DFT results

PBEsol+DMFT gives V3S2Se4 in P-3m1 (on the lattice of Sn3S2Se4) a largest lasting moment of a d shell in the paramagnet of 1.357 μB, a largest instantaneous moment of a d shell of 2.108 μB and a mass enhancement of the quasiparticles of 2.502.